Compound, Case, Theory, Remark, Stable charge state across the 4H-SiC band gap [e]
V_O near the interfaces of SiO2 on the two polar faces of 4H-SiC, "0.9 Å into the amorphous SiO2 from interface 1, the Si face, (0001), of 4H-SiC against SiO2", r2SCAN, one site in one model; shallow levels aren't counted, 0.00